Simulation summary

At the rev-vdW-DF2 level, the reaction N2H4* → 2 NH2* on Ru(10-15) precovered with 1.8 PhEt per nm² (1.69 nm² cell, PhEt: ethylbenzene) (remark: this method missed its lab check on clean surfaces' barriers; any barrier to entering the layer is left out) shows an apparent activation energy relative to the gas-phase reactant of -1.09 eV.

According to RPBE//rev-vdW-DF2, the cleavage of adsorbed HCHO to adsorbed HCO plus adsorbed H on Mo(110) precovered to 1.1 PhMe per nm² (1.75 nm² cell) (remark: any barrier to entering the layer is left out) has an apparent activation energy relative to the gas-phase reactant of -1.14 eV.

According to r2SCAN+rVV10//rev-vdW-DF2, the reaction Rh(EtCp)(cod)* → Rh(cod)* + (EtCp)* on Rh(111) precovered with 10.2 H per nm² (1.57 nm² cell, cod: 1,5-cyclooctadiene) (remark: the same calculation in rev-vdW-DF2 missed its lab check on clean surfaces' barriers; the path may rise further; any barrier to entering the layer is left out; only an estimate, as no saddle converged; the slab's lower magnetic state isn't used) has an apparent activation energy relative to the gas-phase reactant of -1.42 eV.